{"compound": "bare Ir(111)", "system": "C atom (bonded to H and 2 C, and to Ir of the surface; C-C 1.44 to 1.48 Å, C-surface Ir 2.21 Å) of intact adsorbed (1,3-cyclohexadiene)(methylcyclopentadienyl)iridium, coverage 0.98 per nm²", "method": "r2SCAN ΔSCF on r2SCAN+rVV10 geometries", "remark": "not checked against measurements; partly dissociated, with a bond stretched by over 18%", "core-level C 1s binding-energy shift (relative to C bonded to H, 2 C and Ir in gaseous Ir(MeCp)(chd), 1.42, 1.43 and 2.27 Å from its heavy neighbours, after adding the adsorbate-free surface's work function) [eV]": -0.34, "initial-state part of the C 1s shift (relative to C bonded to H, 2 C and Ir in gaseous Ir(MeCp)(chd), 1.42, 1.43 and 2.27 Å from its heavy neighbours, after adding the adsorbate-free surface's work function) [eV]": 2.03, "final-state (screening) part of the C 1s shift (relative to C bonded to H, 2 C and Ir in gaseous Ir(MeCp)(chd), 1.42, 1.43 and 2.27 Å from its heavy neighbours, after adding the adsorbate-free surface's work function) [eV]": -2.37}
{"compound": "bare α-quartz SiO2(0001), closed by siloxane bridges", "system": "C atom (bonded to 3 H and Al; one of 2 alike) of intact adsorbed AlMe2(OiPr), coverage 0.70 per nm²", "method": "r2SCAN ΔSCF on r2SCAN+rVV10 geometries", "remark": "not checked against measurements", "C 1s core-level shift (CLS) referenced to C coordinated by 3 H and Al in the free Al(CH3)2(OiPr) molecule [eV]": -0.56, "initial-state part of the C 1s shift (relative to C bonded to 3 H and Al in gaseous AlMe2(OiPr)) [eV]": 0.17, "final-state contribution to the C 1s core-level binding-energy shift relative to C bonded to 3 H and Al in gas-phase AlMe2(OiPr) [eV]": -0.73}
{"compound": "SiO₂-covered 4H-SiC(11̄00)", "system": "C atom (bonded to 4 Si at 1.86 to 2.03 Å; 2.9 Å from the defect's centre; 1.0 Å into the 4H-SiC from the interface) at interstitial H (charge -1; 1.2 Å into the amorphous SiO2 from the interface) in a stack", "method": "HSE06 ΔSCF", "remark": "atoms' shifts narrowly missed their lab check; one small model of the interface; its carriers may lie in a trap of the stack's own; atoms move off their sites; the H stays a proton, with its electrons on the stack's own atoms", "ΔEB(C 1s) relative to the same atom in the defect-free system [eV]": -0.87}
{"compound": "amorphous HfO₂ with 6.7 OH groups/nm²", "system": "C atom (bonded to 3 H and C) of intact adsorbed HNEtMe, adsorbed at an areal density of 0.84/nm²", "method": "PBEsol ΔSCF on r2SCAN+rVV10 geometries", "remark": "not checked against measurements; one small patch, and a learned potential made the glass", "core-level C 1s binding-energy shift (relative to C bonded to 3 H and C in gaseous HNEtMe) [eV]": -0.96}
{"compound": "clean Si(111) 2×2, adatom/rest-atom reconstructed", "system": "C atom (bonded to 3 H and C) of intact adsorbed acetic acid, adsorbed at an areal density of 0.65/nm²", "method": "r2SCAN ΔSCF on r2SCAN+rVV10 geometries", "remark": "not checked against measurements; the real surface's full reconstruction is left out; at best metastable, as a reacted form is lower; a bond of the surface opens", "C 1s binding energy shift relative to C bonded to 3 H and C in gas-phase AcOH [eV]": -1.91, "ΔBE_initial-state(C 1s) vs. C bonded to 3 H and C in AcOH(g) [eV]": 0.18, "relaxation contribution to the C 1s chemical shift, referenced to carbon bonded to 3 H and one C in the free AcOH molecule [eV]": -2.09}
{"compound": "bare Cu(111) surface", "system": "C atom (bonded to 2 H, O and C; one of 2 alike) of intact adsorbed ethylene glycol, adsorbed at an areal density of 1.14/nm²", "method": "PBEsol ΔSCF on r2SCAN+rVV10 geometries", "remark": "not checked against measurements", "core-level C 1s binding-energy shift (relative to C bonded to 2 H, O and C in gaseous glycol, a mean over 2 such atoms, after adding the adsorbate-free surface's work function) [eV]": -1.46}
{"compound": "bare Co(0001) surface", "system": "C atom (in C2H5Zn; bonded to 3 H and C) of the adsorbed product of the step ZnEt2 → ZnEt* + Et*, adsorbed at an areal density of 1.19/nm²", "method": "r2SCAN ΔSCF on r2SCAN+rVV10 geometries", "remark": "not checked against measurements; the product may have lower forms; the hole is probably overscreened in this small cell; a charge-transfer final state, so the main line may lie higher", "C 1s CLS (reference: C bonded to 3 H and C in gas-phase Et2Zn, work function φ of the adsorbate-free surface added) [eV]": -0.80, "final-state (screening) part of the C 1s shift (relative to C bonded to 3 H and C in gaseous ZnEt2, after adding the adsorbate-free surface's work function) [eV]": -1.64}
{"compound": "bare Ru(0001)", "system": "C atom (bonded to O and Co, and to 3 Ru of the surface; one of 4 alike) of intact adsorbed dicobalt hexacarbonyl tert-butylacetylene, coverage 0.63 per nm²", "method": "r2SCAN ΔSCF on r2SCAN+rVV10 geometries", "remark": "not checked against measurements; partly dissociated, with a bond stretched by over 18%", "core-level C 1s binding-energy shift (relative to C bonded to O and Co in gaseous CCTBA, a mean over 6 such atoms, after adding the adsorbate-free surface's work function) [eV]": -2.94, "initial-state part of the C 1s shift (relative to C bonded to O and Co in gaseous CCTBA, a mean over 6 such atoms, after adding the adsorbate-free surface's work function) [eV]": 0.15, "final-state (screening) part of the C 1s shift (relative to C bonded to O and Co in gaseous CCTBA, a mean over 6 such atoms, after adding the adsorbate-free surface's work function) [eV]": -3.09}
{"compound": "hydroxylated α-Al2O3(0001), with 15.3 bridging OH per nm²", "system": "C atom (bonded to 3 C; 3.0 Å above the adsorbate-free surface's top heavy atom) of intact adsorbed Mg(EtCp)2, coverage 0.73 per nm²", "method": "HSE06 ΔSCF on r2SCAN+rVV10 geometries", "remark": "not checked against measurements; partly dissociated, with a bond stretched by over 18%", "core-level C 1s binding-energy shift (relative to C bonded to 3 C and Mg in gaseous Mg(EtCp)2) [eV]": -2.86}
{"compound": "bare RuAl(110)", "system": "C atom (bonded to 2 H and C, and to Ru of the surface) of intact adsorbed (2,4-dimethylpentadienyl)(ethylcyclopentadienyl)ruthenium, coverage 1.00 per nm²", "method": "r2SCAN ΔSCF on r2SCAN+rVV10 geometries", "remark": "not checked against measurements; partly dissociated, with a bond stretched by over 18%", "core-level C 1s binding-energy shift (relative to C bonded to 2 H, C and Ru in gaseous Ru(EtCp)(dmpd), after adding the adsorbate-free surface's work function) [eV]": -0.41, "initial-state part of the C 1s shift (relative to C bonded to 2 H, C and Ru in gaseous Ru(EtCp)(dmpd), after adding the adsorbate-free surface's work function) [eV]": 1.86, "final-state (screening) part of the C 1s shift (relative to C bonded to 2 H, C and Ru in gaseous Ru(EtCp)(dmpd), after adding the adsorbate-free surface's work function) [eV]": -2.27}
{"compound": "AlN(0001), with three F for every four top Al atoms", "system": "C atom (bonded to H and 2 C; one of 3 alike) of intact adsorbed pyridine, coverage 1.00 per nm²", "method": "r2SCAN ΔSCF on r2SCAN+rVV10 geometries", "remark": "not checked against measurements; the slab has an unscreened polarization field; a bond of the surface opens", "C 1s core-electron binding-energy shift relative to C bonded to H and 2 C in pyridine vapor, mean over 3 such atoms [eV]": -0.04, "initial-state part of the C 1s shift (relative to C bonded to H and 2 C in gaseous pyridine, a mean over 3 such atoms) [eV]": 1.09, "final-state (screening) part of the C 1s shift (relative to C bonded to H and 2 C in gaseous pyridine, a mean over 3 such atoms) [eV]": -1.13}
{"compound": "bare Pt(111) surface", "system": "C atom (in C2H6N; bonded to 3 H and N; one of 2 alike) of the adsorbed product of the step SiMe3* → SiMe2* + Me* (earlier: SiMe3(NMe2) dissociates at its bond to NMe2), adsorbed at an areal density of 0.94/nm²", "method": "r2SCAN ΔSCF on r2SCAN+rVV10 geometries", "remark": "not checked against measurements; the program warned about the relaxation's electronic state; the product may have lower forms", "core-level C 1s binding-energy shift (relative to C bonded to 3 H and N in gaseous SiMe3(NMe2), after adding the adsorbate-free surface's work function) [eV]": -0.54, "initial-state C 1s CLS (ref.: C bonded to 3 H and N in gas-phase DMATMS, work function Φ of the adsorbate-free surface added) [eV]": 2.03, "C 1s final-state shift relative to C bonded to 3 H and N in gas-phase DMATMS (vacuum-referenced by adding the adsorbate-free surface's work function) [eV]": -2.57}